DFT results

Task: estimate the DFT (LDA) result for In4Ga3AlN8 in Pm.
Answer: atomic volume 13 Å³/atom

Task: estimate the r²SCAN+rVV10 result for a free-standing 2D crystal of TiFeCl<sub>6</sub> in R3, no. 146 (1-layer slab) (remark: doubtful: the cells may be in different spin or electronic states, so their differences needn't come from the stated change).
Answer: vacuum work function 5.9 eV

Q: What does DFT-PBEsol give for Mo substituting for Ta in YTaW4 in F-43m (1 in 4)?
A: The N(E) within ~0.4 eV of E<sub>F</sub> is 0.464 states/eV per atom.

Q: What does PET-OMat-S+D3(BJ) (machine-learned potential) give for Ga<sub>3</sub>Al<sub>5</sub>Sb<sub>7</sub>As in P1, no. 1?
A: The E<sub>form</sub> is -0.1 eV atom⁻¹.

Task: estimate the r²SCAN+rVV10 result for MgHg2Te3 in I-4m2.
Answer: conduction-band effective mass 0.05 m₀

Q: What does DFT-PBEsol give for a (10-10)-oriented surface of Cs<sub>3</sub>RbBr<sub>2</sub>I<sub>2</sub> in R-3m, no. 166 (7.4 Å slab)?
A: The ionization potential (IP) is 4.7 eV.

Task: estimate the DFT-PBEsol result for germanium replacing silicon (Ge<sub>Si</sub>) (next to 2 Ni) in Hf<sub>3</sub>Ni<sub>2</sub>Si<sub>3</sub> in Cmcm, no. 63 (16.7% Ge substitution).
Answer: N(E) within ~0.4 eV of E<sub>F</sub> 0.472 states/eV per atom

Q: What does DFT-PBEsol give for a (11-20)-oriented surface of NbSiC<sub>2</sub> in P6<sub>3</sub>mc, no. 186 (4.8 Å slab)?
A: The specific surface energy is 1.8 J/m2.

Task: estimate the DFT-PBEsol result for neutral antisite silicon on the magnesium sublattice (Si<sub>Mg</sub>) (site 2 of 2) in Mg<sub>4</sub>GeSiO<sub>8</sub> in P3m1, no. 156 (28-site supercell, all Δμ = 0 relative to the elemental phases).
Answer: defect formation energy 5.1 eV

Task: estimate the AM05 result for C substituting for N (next to 1 In and 3 Sc) in ScInN2 in Pmn21 (1 in 16).
Answer: total magnetic moment per cell 1 μB and largest atomic spin magnetic moment 0.551 μB

Q: What does DFT-PBE give for a (11-20)-oriented surface of AlBAsSb in R3m, no. 160 (7.8 Å slab)?
A: The ionization potential (IP) is 5.0 eV.

Q: What does PBEsol+D3(BJ) give for a thin film exposing the (10-10) face of sodium bismuthide (≈9 Å thick, Na → Li substitution at the outermost Na sites)?
A: The ionization potential (IP) is 3.4 eV.